At the r2SCAN+rVV10 level, the reaction SiH4(g) → SiH3* + H* (dissociative adsorption) at two neighbouring top atoms (bare C and bare C) on otherwise H-covered 4H-SiC(000-1) (0.98 nm² cell) (remark: its electronic state is in doubt) shows a R(Si-C) in the transition-state geometry, new bond of 2.49 Å, a R(H-C) in the transition-state geometry, new bond of 1.98 Å, a d(Si–H) at the TS (bond cleaved) of 1.56 Å and a lower bound on the magnitude of the imaginary frequency at the transition state of 442 cm⁻¹.